DFT results

ordered Hf0.6Zr0.4N (Immm, No. 71), neutral vacant N site (site 2 of 3), 30-atom cell, from the pure elements by DFT-PBEsol -> defect formation energy 3.51 eV
Nb (Im-3m), (311) surface, 5.5 Å film by PW91 -> N(E) within ~0.2 eV of EF 1.457 states/eV per atom